Calculated properties

When BePb4S3Se2 (space group No. 139) is calculated with HSE06, the formation energy per atom is -0.5 eV atom⁻¹.
When Mn3Al2Si (space group No. 65) (using the Mn3Al2Ge cell parameters) is calculated with PBEsol, the net spin moment is 1.1 Bohr magnetons per atom.
We ran SevenNet-l3i5 (machine-learned potential) on CuTa2O6 (space group No. 113) (remark: without LO-TO splitting) and found that its ω_max(Γ) is 866 cm⁻¹.
When Rb2TeSeS4 (space group No. 1) (under uniaxial strain of +2.4% in the [001] direction, other dimensions fixed) is calculated with r2SCAN+D3(BJ)-ATM (remark: doubtful), the orientationally averaged effective hole mass (harmonic average) is 1.286 mₑ.
We ran LC-ωPBE on Sr3AsClBr2 (space group P4/mmm) and found that its calculated electronic band gap is 7.1 eV.
When Hg9Li (space group No. 47) is calculated with PBEsol, the density ρ is 13.38 g/cm3, the average distance from each atom to its closest neighbor is 3.074 Å, the lattice constant a is 3.534 Å, the length of lattice vector b is 3.852 Å, the cell length c is 16.52 Å and the average Hg-site bond length (12 nearest neighbors) is 3.211 Å.
When Pt4S3Se3Te2 (space group No. 8) (+5.4% shear deformation between [100] and [010]) is calculated with MS1, the density of electronic states g(E) within roughly 0.4 eV on either side of the Fermi level is 0.289 states/eV per atom.
When MgZnIn2 (space group No. 166) is calculated with AM05 (remark: doubtful), the Fermi-surface average of vF is 11.58 10⁵ m/s.
When Hf2Nb2WC5 (space group No. 160) (ordered R3m structure with 10% unlike-atom pairs) is calculated with r²SCAN, the density ρ is 11.35 g/cm3, the average distance from each atom to its closest neighbor is 2.243 Å, the lattice constant a is 3.195 Å and the cell length c is 78.13 Å.
We ran HSE03 on TiVO4 (space group No. 26) (+0.75% (001) biaxial strain) and found that its largest atomic spin magnetic moment is 1.042 μB.
When La2PbSnO6 (space group No. 146) is calculated with PBEsol, the effective mass of electrons is 1.58 mₑ.
When Hg3Zn3Se4Te2 (space group No. 156) (+3% (0001) biaxial strain) is calculated with r²SCAN, the lattice strain Δd/d0 of the (0001) planes is -2.183 %.
When Au2LiSb (space group No. 123) is calculated with WC (remark: doubtful: it includes the strain energy of another functional's geometry), the formation energy per atom is -0.3 eV atom⁻¹.
We ran LDA on Cs4CrSiBr12 (space group R-3m) and found that its density of electronic states g(E) within roughly 0.4 eV on either side of the Fermi level is 0.742 states/eV per atom, its spin polarization P close to the Fermi level is 30.08 % and its largest atomic spin magnetic moment is 2.201 μB.
We ran PBEsol on SrReF6 (space group No. 166) (remark: doubtful: two programs disagree under PBEsol) and found that its effective mass of electrons is 4.35 mₑ.
We ran SCAN+rVV10 on RhCo3P (space group Pm-3m) and found that its net spin moment is 1.1 Bohr magnetons per atom.
We ran PBEsol+DMFT on Ti2Au2AlGa (space group P-4m2) and found that its calculated electronic band gap is 0.6 eV.
We ran AM05 on HfFe2Pd9 (space group No. 123) (+2% (110) biaxial strain) and found that its net spin moment is 0.7 Bohr magnetons per atom.
When TiNb5Ir2 (space group P-4m2) is calculated with r²SCAN, the density of electronic states g(E) within roughly 0.2 eV on either side of the Fermi level is 0.575 states/eV per atom.
When Au2Bi2ZrO4Se2 (space group No. 139) is calculated with rev-vdW-DF2, the formation energy per atom is -1.4 eV atom⁻¹.
When MgCu2SiSSe3 (space group No. 8) is calculated with PBEsol, the cell volume per atom is 21 Å³/atom.
We ran HSE03 on ScPt2Ga (space group No. 63) and found that its cell volume per atom is 17 Å³/atom.
We ran HSE06 on Al4InGaN2 (space group No. 187) and found that its formation energy per atom is -0.3 eV atom⁻¹.
We ran BLYP on TiNb3W3Al (space group No. 146) (+1.5% [11-20] uniaxial strain) and found that its calculated electronic band gap is 0.0 eV.